Calculated properties

- ordered KO3Br0.5Cl0.5 [Cm]: PBE0@PBE calculated band gap 6.12 eV
- GeSi4C4Sn [P3m1]: PBEsol calculated band gap 0.00 eV
- TaNbSi [P3m1]: LDA (VWN) calculated band gap 0.00 eV
- In2Si2O7 [C2/m], at 6 GPa: HSE06@PBE calculated band gap 4.97 eV